Calculated properties

InGaZnO₄ in a low-density amorphous state at 4.75 g/cm³, O atom (bonded to 1 In, 1 Ga and 1 Zn; 2.83 Å from the defect) at interstitial H (charge -1; as H on metal; nearest metals In at 1.7 Å, In at 3.0 Å, Ga at 3.2 Å, In at 3.3 Å and Zn at 3.6 Å) / HSE06 on r²SCAN geometries (remark: such values missed their lab check; a learned potential made the glass; usually not the lowest form at this charge) / nuclear quadrupole coupling constant C_Q of ¹⁷O 6.11 MHz